Computed values

compound; space group; case; theory; work function Φ [eV]
SrMgScCd; -; (110) film, about 8 Å thick; DFT (LDA); 3.29
(110)-oriented IrHfSi₂ surface; Pmn2₁; 9.9 Å film; DFT-PBE; 4.70